First-principles data

Formula, Functional, d(Re–H) of the new bond in the first product [Å], Mayer bond order of the new Re-H bond in the first product, Hirshfeld charge q(Re) in the first product [e], Length of the newly formed Si–F bond in the second product [Å], Mayer bond order (MBO) of the newly formed Si–F bond in the second product, Hirshfeld (stockholder) charge on the reaction-centre Si of the second product [e]
the gas-phase ligand exchange ReF6 + Si2H6 → ReHF5 + SiH3SiH2F, ωB97X-D3(BJ), 1.64, 0.95, 0.83, 1.61, 1.06, 0.33